With SevenNet-0 (machine-learned potential), we obtain for O₃TlY in No. 155 (in the YInO₃ lattice) (remark: without LO-TO splitting) an ω_max(Γ) of 572 cm-1. With PBEsol, we obtain for CNTi₂ in No. 25 (+0.8% strain applied along the [010] axis) a D(E) averaged from about 0.2 eV below to about 0.2 eV above E_F of 0.752 states/eV per atom, an avg. Fermi velocity v_F of 2.290 10⁵ m/s, a strain energy of 0.857 meV atom⁻¹ and a longitudinal stress in uniaxial tension (+) or compression (−) of 3.185 GPa.